crystal, space group, case, functional, remark, result
B-for-Si substitution at the coincidence interface of TiN(001) on tetragonal MoSi2(110), -, "one solute atom per 1.06 nm², matched at 6:12 surface cells, rotated by 1.7°, TiN strained by 2.7% and -3.8%", PBEsol, "the same calculation in r2SCAN missed its lab check; an idealized interface, with no sites tried inside the TiN", Rice-Wang change in the work of separation per solute atom (negative if embrittling) (solute on the TiN fracture surface) 2.59 eV
CuBr(110), -, "reaction Cu(CO)* + CO(g) → Cu(CO)2* at a top Cu atom (originally bonded to 3 Br), 1.78 nm² cell", r2SCAN+rVV10, "not checked against measurements; a state may be metastable; the whole slab distorted, so it may not be the real surface", reaction energy of the ligand's uptake -0.85 eV
WO2Cl2* dissociation to WO2Cl* + Cl* on the (112) face of Si-terminated tetragonal WSi2 carrying 4.8 CH3 per nm², -, 1.24 nm² cell, harmonic transition-state theory on RPBE//rev-vdW-DF2, "the surface itself rearranges; the layer rearranges into a higher form than its reference, and a lower one may exist; the barrier may be far too high, as the path may not begin at the reactant's lowest pose; the saddle has no imaginary mode on a rigid slab; may be too fast, as any rise to the separated fragments isn't counted; the reactant is unbound in this method, so this means little", log10 of the forward rate constant in s⁻¹ (200 °C) 4.2; log10 of the forward rate constant in s⁻¹ (300 °C) 5.8; log10 of the forward rate constant in s⁻¹ (400 °C) 6.8
zinc-blende AlAs, -, "Si-H pair (Si_Al–H_i), charge 0, C3v symmetry, atom: the defect's Si, with 1 H and 4 As as neighbours", r²SCAN, -, "single-atom (Einstein) wavenumber (stiffest axis, with all other atoms held) 372 cm-1; single-atom (Einstein) wavenumber (middle axis, with all other atoms held) 372 cm-1; single-atom (Einstein) wavenumber (softest axis, with all other atoms held) 348 cm-1"
"InMe3 adsorbed on fluorinated monoclinic ZrO2(001), with 7.5 bridging F per nm²", -, "coverage 0.93 per nm², intact", HSE06-D3//r2SCAN+rVV10, not checked against measurements, adsorption energy (negative if bound) -1.17 eV
adsorbate-free W (110) facet, -, "Zr atom (bonded to 3 N, H and 2 C, and to W of the surface) of intact adsorbed ZrCp(NMe2)3, coverage 0.88 per nm²", r2SCAN ΔSCF on r2SCAN+rVV10 geometries, "its lab check passed, but had no case like this; partly dissociated, with a bond stretched by over 18%; its calibration, in a metal, may not carry over; less sure for a transition metal in a compound", "core-level Zr 3d5/2 binding energy (from the Fermi level, calibrated to one measured line) 180.05 eV"
θ-Al2O3, C2/m, "F-vacancy pair (F_O–V_O), charge 0, spin 1/2, on the O site with 3 Al at a mean 1.83 Å and the O site with 3 Al at a mean 1.79 Å, about C1 symmetry, nucleus: O with 4 Al at 1.79 to 2.04 Å, 3.06 Å from the atom with the most spin", HSE06, -, isotropic ¹⁷O hyperfine coupling a -62.7 MHz; axial ¹⁷O hyperfine coupling b (A∥ = a + 2b) -6.07 MHz; quadrupole coupling eQVzz/h of ¹⁷O -1.29 MHz; field-gradient asymmetry η 0.50; net spin on the atom (in its Voronoi cell) 0.054 electrons; net s spin on the atom (in its PAW sphere) 0.007 electrons
"intermediate 2 of the F⁻-induced Si-Ge bond cleavage of SiF3-Ge(SiH3)3, a cluster model of SiGe, in water", -, "3 further explicit waters, etchant at 1 mol/L, associative path; at this point: adduct", B3LYP-D4/C-PCM, -, Si-Ge distance (bond to the leaving group) 2.484 Å; Si-O distance (new bond) 1.956 Å; angle between the new bond and the bond to the leaving group 91 degrees
untwisted (0°) bilayer GaSe under in-plane interlayer translation from AbbA BccB to AbbA CaaC, -, "under a vertical pressure of 4 GPa, sites lettered from the bottom, anions in capitals", r2SCAN+rVV10, not checked against measurements, energy of a shear domain wall (Frenkel-Kontorova model) 1.248 eV/nm; energy of a tensile domain wall (Frenkel-Kontorova model) 2.026 eV/nm; width of a tensile domain wall (Frenkel-Kontorova model) 4.01 nm
CuCl(110), -, "reaction Cu* + Cl* + Hdmae(g) → Cu(dmae)* + HCl(g) (dmae = 2-dimethylaminoethoxide) at a top Cu atom (originally bonded to 3 Cl), 1.60 nm² cell", ωB97M-V//r2SCAN+rVV10, "not checked against measurements; the whole slab distorted, so it may not be the real surface", reaction energy of the ligand's uptake 0.38 eV
amorphous oxide of In and Ga in the atomic ratio 2:1, -, "O atom (bonded to 3 In and 1 Ga at 2.08 to 2.17 Å), defect-free, quenched sample 6", r²SCAN, such values missed their lab check; a learned potential made the glass, quadrupole coupling C_Q of ¹⁷O 0.66 MHz; field-gradient asymmetry η 0.74
wurtzite AlN, -, "Si substitutional on N, charge +1, 2 unpaired electrons, no free-carrier scattering, 1e20 defects/cm³, averaged over directions", PBEsol (partly with r2SCAN force constants) + T-matrix and Boltzmann transport, "the same calculation in r2SCAN missed its lab check on dopants that give free carriers; leaves out scattering by the defect's spin or reorientation; from a small supercell, whose images affect the defect strongly; sensitive to a small gap between the defect's levels", lattice thermal conductivity at 300 K (with only the defect's mass change) 278 W/(m K)